First-principles data

NiAl (nickel monoaluminide) (Pm-3m), vacancy-assisted scandium migration, on Al's site, paired with a vacancy of Al
functional: RPBE on r2SCAN geometries
remark: not checked against measurements; in the lowest pair an atom of Ni has filled the Al vacancy and left its own site empty
E_b(solute–vacancy), with E_b > 0 for attraction: 0.31 eV

RuTi (Pm-3m), vacancy-assisted palladium migration, on Ru's site, paired with a vacancy of Ru
functional: r²SCAN
remark: not checked against measurements
E_b(solute–vacancy), with E_b > 0 for attraction: 0.23 eV

Mo3Al (Pm-3n), Ca migration by the vacancy mechanism, on Mo's site, paired with a vacancy of Mo
functional: r²SCAN
remark: not checked against measurements
E_b(solute–vacancy), with E_b > 0 for attraction: 1.84 eV